Calculated properties

Compound  Symmetry  Case  Theory  Result
ordered Hf₀.₅Zr₀.₅SSe  Cm, monoclinic  +3% axial strain in the [010] direction  r2SCAN+D3(BJ)  energy relative to the unstrained cell 8.044 meV/atom; uniaxial stress, positive in tension 3.517 GPa
CrIrS  Cmcm, orthorhombic  -  vdW-DF2  energy of formation -0.38 eV per atom
Cs₂HfF₆  Fm-3m, cubic  -  HSE06  calculated smallest direct gap 9.297 eV
Ta₂Nb₄C₃N₃  P3m1, trigonal  -  PBEsol  lowest optical phonon at the zone centre (negative if imaginary) 67.10 cm⁻¹; resistivity from phonons at 300 K (in the basal plane) 37.96 μΩ cm; resistivity from phonons at 300 K (along c) 38.70 μΩ cm; electron-phonon coupling constant λ 0.653; electrons' mean free path at 300 K 3.761 nm
SrHfCoAs₂  I-4m2, tetragonal  -  PET-OMat-S (machine-learned potential)  lowest optical phonon at the zone centre (negative if imaginary) 77.49 cm⁻¹
Bi₂O₂S  Pnnm, orthorhombic  -  PBEsol  volume 17.4 Å³ per atom
HfNi₆Ge  P-6m2, hexagonal  -  MACE-MPA-0 (machine-learned potential)  elastic constant C44 41.85 GPa; Poisson's ratio (Hill average) 0.355; longitudinal speed of sound in a polycrystal 4.875 km/s; transverse speed of sound in a polycrystal 2.310 km/s; elastic Debye temperature 336.0 K
SrGeNb₂O₈  C2/m, monoclinic  -  PBEsol  bulk modulus 50 GPa